DFT results

At the PBEsol level, substitutional Mo on the Zr site (Mo_Zr) (next to 12 Cr, 3 Ta and 1 Zr) in Zr₃TaCr₈ [Cm] (1 in 9) shows a density of states N(E) averaged over approximately EF ± 0.4 eV of 0.817 states/eV per atom.

According to r2SCAN, MgTi3Co4 [R-3m] has a density of states N(E) averaged over approximately EF ± 0.4 eV of 0.367 states/eV per atom, a spin polarisation near the Fermi level of 72.87 % and a largest local spin magnetic moment μ_spin of 1.080 μB.

At the mBEEF level, Cd substituting for Sc (next to 2 In, 2 Mg and 8 Sc) in MgSc6In [P4/mmm] (1 in 24) shows a density of states N(E) averaged over approximately EF ± 0.4 eV of 1.330 states/eV per atom.

At the BEEF-vdW level, Y₂NiAl [P4/mmm] shows a density of states N(E) averaged over approximately EF ± 0.4 eV of 0.654 states/eV per atom.

According to r2SCAN-L, A15 Mo₃Ge has a density of states N(E) averaged over approximately EF ± 0.4 eV of 0.512 states/eV per atom.

At the HISS level, substitutional Pt on the Fe site (Pt_Fe) in Be₁₂Fe [I4/mmm] (1 in 4) shows a density of states N(E) averaged over approximately EF ± 0.4 eV of 0.112 states/eV per atom.

At the r2SCAN+rVV10 level, Cr₃C₂ [Cmcm] shows a density of states N(E) averaged over approximately EF ± 0.4 eV of 0.732 states/eV per atom.

At the LDA level, neutral Pd on the Pt site (Pd_Pt) in Ba₄PtPd₂ [I-42d] (28-atom cell) shows a density of states N(E) averaged over approximately EF ± 0.4 eV of 0.511 states/eV per atom.

According to r2SCAN+rVV10, a neutral missing Mn atom (v_Mn) in MoMnCo₂ [P4/mmm] (32-atom cell) (remark: doubtful) has a density of states N(E) averaged over approximately EF ± 0.4 eV of 0.910 states/eV per atom, a spin polarisation near the Fermi level of -24.14 %, a M_tot per cell of 12.59 μB and a largest local spin magnetic moment μ_spin of 3.003 μB.

At the r2SCAN+rVV10 level, Ti₈Ta₂Rh [P-1] shows a density of states N(E) averaged over approximately EF ± 0.4 eV of 1.211 states/eV per atom.

At the HSE06 level, substitutional vanadium on the Sc site in Sc₂AsSe [P6₃/mmc] (1 in 16) shows a density of states N(E) averaged over approximately EF ± 0.4 eV of 0.333 states/eV per atom, a spin polarisation near the Fermi level of -4.84 %, a M_tot per cell of 2.553 μB and a largest local spin magnetic moment μ_spin of 2.575 μB.

According to r2SCAN, Cl substituting for Se in FeTeSe [P2/m] (1 in 8) has a density of states N(E) averaged over approximately EF ± 0.4 eV of 0.283 states/eV per atom, a spin polarisation near the Fermi level of -2.17 %, a M_tot per cell of 0.993 μB and a largest local spin magnetic moment μ_spin of 0.471 μB.

According to r2SCAN+SOC, AgSn₂ [I4/mmm] has a density of states N(E) averaged over approximately EF ± 0.4 eV of 0.372 states/eV per atom.

At the rVV10 level, substitutional O on the S site (O_S) (site 10 of 10) in Ta₂W₃S₁₀ [P1] (1 in 20) shows a density of states N(E) averaged over approximately EF ± 0.4 eV of 0.339 states/eV per atom.

At the r2SCAN level, Ba2SnIn [Cm] shows a density of states N(E) averaged over approximately EF ± 0.4 eV of 0.581 states/eV per atom.

According to HSE03, substitutional Co on the Si site (Co_Si) in D88 Zr₅Si₃ (1 in 12) has a density of states N(E) averaged over approximately EF ± 0.4 eV of 0.530 states/eV per atom.

According to MS-B86bl, a neutral missing W atom (v_W) (next to 2 Mo, 4 Ta and 2 W) in Ta₂W₃Mo₂ [C2/m] (28-atom cell) has a density of states N(E) averaged over approximately EF ± 0.4 eV of 0.590 states/eV per atom.

At the SG4 level, substitutional Pb on the Bi site (Pb_Bi) in Sr₅Bi₃ [P6₃/mcm] (1 in 12) shows a density of states N(E) averaged over approximately EF ± 0.4 eV of 0.327 states/eV per atom.

At the r2SCAN+SOC level, Hf substituting for Ti in MgTiCu4 [F-43m] (1 in 4) shows a density of states N(E) averaged over approximately EF ± 0.4 eV of 0.566 states/eV per atom.

At the SOGGA11 level, In substituting for Cr in V2CrS6 [P-1] (1 in 4) shows a density of states N(E) averaged over approximately EF ± 0.4 eV of 0.517 states/eV per atom, a spin polarisation near the Fermi level of 5.73 %, a M_tot per cell of 6.322 μB and a largest local spin magnetic moment μ_spin of 2.234 μB.

According to BEEF-vdW, substitutional Pd on the Ru site (Pd_Ru) in B2 RuSi (1 in 16) has a density of states N(E) averaged over approximately EF ± 0.4 eV of 0.301 states/eV per atom.

According to HSE06, neutral B in an interstitial position (Bᵢ) in NbMo₃As₆ [Cm] (30-atom cell) has a density of states N(E) averaged over approximately EF ± 0.4 eV of 0.303 states/eV per atom.

At the r2SCAN+D3(BJ)-ATM+SOC level, a neutral missing Y atom (v_Y) (12-fold site) in Y₅Zn₂Bi [I4/mcm] (32-atom cell) shows a density of states N(E) averaged over approximately EF ± 0.4 eV of 0.793 states/eV per atom.

According to LDA, a neutral missing Hf atom (v_Hf) in HfTaAl₄ [F-43m] (48-atom cell) has a density of states N(E) averaged over approximately EF ± 0.4 eV of 0.411 states/eV per atom.

At the LDA level, Zr₂WTiTe₈ [C2/m] shows a density of states N(E) averaged over approximately EF ± 0.4 eV of 0.580 states/eV per atom.

According to HSE06, substitutional Nb on the Ta site (Nb_Ta) in HfTaN [P4/nmm] (1 in 8) has a density of states N(E) averaged over approximately EF ± 0.4 eV of 0.346 states/eV per atom.

According to HSE06, a neutral Al vacancy (site 1 of 3) in Ba2Ag3ZnAl4 [P-4m2] (30-atom cell) has a density of states N(E) averaged over approximately EF ± 0.4 eV of 0.504 states/eV per atom.

According to SG4, Sn4P7N [R3] has a density of states N(E) averaged over approximately EF ± 0.4 eV of 0.259 states/eV per atom.

At the mBEEF level, ScZr5Rh6 [Cmmm] shows a density of states N(E) averaged over approximately EF ± 0.4 eV of 0.868 states/eV per atom.

According to PBEsol, a neutral missing O atom (v_O) in Ba₃NiN₂O [P4/mmm] (28-atom cell) (remark: doubtful: the moment doesn't fit the electron count, so bands are partly filled on this k-mesh) has a density of states N(E) averaged over approximately EF ± 0.4 eV of 0.421 states/eV per atom, a spin polarisation near the Fermi level of -28.73 %, a M_tot per cell of 5.819 μB and a largest local spin magnetic moment μ_spin of 0.815 μB.

At the HSE03 level, substitutional W on the Ta site (W_Ta) in TaPtZn₂ [P4mm] (1 in 8) shows a density of states N(E) averaged over approximately EF ± 0.4 eV of 0.257 states/eV per atom.

According to SOGGA, ordered ZrTiGe₀.₅Si₀.₅ [P4mm] has a density of states N(E) averaged over approximately EF ± 0.4 eV of 0.813 states/eV per atom.